DFT results

crystal  system  functional  remark  Bader charge on Si in the ground state [e]  net Bader charge of the core-ionized silicon atom, core-hole charge included [e]
H/Si(110) (1 ML, one H on each top Si)  surface Si atom (bonded to H and 2 Si, and to O of the adsorbate; 1.4 Å above the adsorbate-free surface's top heavy atom) beside reacted RuO4 (split into HO3Ru (with H from the slab, on Si) and O (on Si)), coverage 0.80 per nm²  r²SCAN on r²SCAN+rVV10 geometries  other products may be lower  1.89  0.62